{"compound": "BL HfZrS₆", "method": "r²SCAN+rVV10", "interlayer normal stiffness [GPa/nm]": 63.5, "ks [GPa/nm]": 19.0, "van der Waals gap (nucleus to nucleus) [angstrom]": 3.034}
{"compound": "BL NbOsTe₄", "method": "r²SCAN+rVV10", "interlayer normal stiffness [GPa/nm]": 57.7, "ks [GPa/nm]": 25.0, "van der Waals gap (nucleus to nucleus) [angstrom]": 2.563}
{"compound": "bilayer NbOCl2", "method": "r²SCAN+rVV10", "remark": "this method failed a lab check: normal stiffness", "interlayer normal stiffness [GPa/nm]": 40.5}
{"compound": "BL MnSe₂", "method": "r²SCAN+rVV10", "interlayer normal stiffness [GPa/nm]": 49.1, "ks [GPa/nm]": 15.0, "van der Waals gap (nucleus to nucleus) [angstrom]": 3.112}
{"compound": "BL NbF₄", "method": "r²SCAN+rVV10", "remark": "this method failed a lab check: normal stiffness", "interlayer normal stiffness [GPa/nm]": 109.4}
{"compound": "BL YCl₃", "method": "r²SCAN+rVV10", "remark": "this method failed a lab check: normal stiffness", "interlayer normal stiffness [GPa/nm]": 33.4}
{"compound": "BL Nb₂AgSe₄", "method": "r²SCAN+rVV10", "interlayer normal stiffness [GPa/nm]": 72.8, "ks [GPa/nm]": 8.8, "van der Waals gap (nucleus to nucleus) [angstrom]": 3.129}
{"compound": "BL HfTiTe₄", "method": "r²SCAN+rVV10", "interlayer normal stiffness [GPa/nm]": 54.6, "ks [GPa/nm]": 21.3, "van der Waals gap (nucleus to nucleus) [angstrom]": 3.224}